First-principles data

crystal & symmetry & functional & result \\
\hline
K3AlSb2 & Ibam & r²SCAN+rVV10 & average partial charge on potassium by Bader partitioning 0.75 e; average partial charge on aluminum by Bader partitioning 1.58 e; average partial charge on antimony by Bader partitioning -1.91 e \\
CdSbP & C2 & r²SCAN+rVV10 & average partial charge on cadmium by Bader partitioning 0.53 e; average partial charge on antimony by Bader partitioning 0.00 e; average partial charge on phosphorus by Bader partitioning -0.53 e \\
Ag3GaAl4 & Pmn21 & r2SCAN meta-GGA & average partial charge on silver by Bader partitioning -0.96 e; average partial charge on gallium by Bader partitioning -0.24 e; average partial charge on aluminum by Bader partitioning 0.78 e \\
LiMg₃Zn & Cmcm & r2SCAN meta-GGA & average partial charge on lithium by Bader partitioning 0.83 e; average partial charge on magnesium by Bader partitioning 0.95 e; average partial charge on zinc by Bader partitioning -3.48 e \\
CsAgPSe3 & P21/c & r²SCAN+rVV10 & average partial charge on cesium by Bader partitioning 0.81 e; average partial charge on silver by Bader partitioning 0.25 e; average partial charge on phosphorus by Bader partitioning 0.43 e; average partial charge on selenium by Bader partitioning -0.50 e \\
Tl₂Hg₂PdCl₈ & C2/m & r²SCAN+rVV10 & average partial charge on thallium by Bader partitioning 0.78 e; average partial charge on mercury by Bader partitioning 0.90 e; average partial charge on palladium by Bader partitioning 0.67 e; average partial charge on chlorine by Bader partitioning -0.50 e \\
PdAuZn₂ & Fm3̄m & r2SCAN meta-GGA & average partial charge on palladium by Bader partitioning -0.42 e; average partial charge on gold by Bader partitioning -0.70 e; average partial charge on zinc by Bader partitioning 0.56 e \\
Hf2TaMn3 & P63/mmc & r2SCAN meta-GGA & average partial charge on hafnium by Bader partitioning 1.16 e; average partial charge on tantalum by Bader partitioning -0.57 e; average partial charge on manganese by Bader partitioning -0.59 e \\
pyrochlore La₂Ir₂O₇ & - & r2SCAN meta-GGA & average partial charge on lanthanum by Bader partitioning 2.16 e; average partial charge on iridium by Bader partitioning 1.77 e; average partial charge on oxygen by Bader partitioning -1.12 e \\
Ca₂MnCu₃As₄ & P4̄m2 & r2SCAN meta-GGA & average partial charge on calcium by Bader partitioning 1.45 e; average partial charge on manganese by Bader partitioning 0.76 e; average partial charge on copper by Bader partitioning 0.02 e; average partial charge on arsenic by Bader partitioning -0.93 e \\
Sr₂Ir₃AuSn₄ & P4̄m2 & r2SCAN meta-GGA & average partial charge on strontium by Bader partitioning 1.44 e; average partial charge on iridium by Bader partitioning -1.34 e; average partial charge on gold by Bader partitioning -0.82 e; average partial charge on tin by Bader partitioning 0.49 e \\
Cs₃In(SO₄)₃ & R3c & r2SCAN meta-GGA & average partial charge on cesium by Bader partitioning 0.92 e; average partial charge on indium by Bader partitioning 2.16 e; average partial charge on sulfur by Bader partitioning 4.07 e; average partial charge on oxygen by Bader partitioning -1.43 e \\